Ni7O8 [Cmmm]
functional: r2SCAN+U
formation energy: -1.1 eV per atom

YBiHfO5 [P212121]
functional: r2SCAN+rVV10
formation energy: -3.1 eV per atom

Ti2Ge2O5 [P-4m2]
functional: r2SCAN+U
density: 4.54 g/cm³
energy above competing phases: 43 meV/atom
states at Fermi level: 0.02 per eV per atom

C2OF6 [C2]
functional: optB86b-vdW
volume: 12 Å³ per atom

Zr7C2 [R-3m], no spin
functional: r²SCAN
calculated band gap: 0.0 eV

LiMn2Ga(331) surface [F-43m]
functional: r²SCAN
surface energy: 1.4 J/m²

Na2TeI6 [Fddd]
functional: diffusion Monte Carlo on cohesion (with LDA's fixed nodes)
cohesive energy by diffusion Monte Carlo: 2.10 eV per atom

Mn2Ni2GeSi [Pmc21]
functional: r²SCAN
density: 7.22 g/cm³
energy above competing phases: 9 meV/atom
cohesive energy: 4.47 eV/atom
states at Fermi level: 0.33 per eV per atom

BaMn2N2 [Immm]
functional: r²SCAN
formation energy: -0.7 eV per atom

Fe2Ru2CuGa7 [C2]
functional: r²SCAN
shear modulus: 38 GPa
Young's modulus: 105 GPa

CoMnSe3 [P1]
functional: r2SCAN+rVV10
density: 6.28 g/cm³
energy above competing phases: 67 meV/atom
cohesive energy: 3.83 eV/atom
states at Fermi level: 0.11 per eV per atom

HfMnZn2 [R-3m]
functional: r²SCAN
volume: 16 Å³ per atom